DFT results

We ran r2SCAN+D3(BJ) on C5N4 (R3c) (at 0.5 GPa) and found that its calculated band gap is 6.1 eV. When rhombohedral CdHg2Be2O5 (R3m) is calculated with r2SCAN+rVV10 (remark: doubtful: the gap is so narrow that the bands may be crossed or inverted), the calculated smallest direct gap is 0.131 eV.